First-principles data

Task: estimate the DFT-HSE06 result for (SeOF3)(AsF6) (Pnma).
Answer: calculated energy band gap 4.6 eV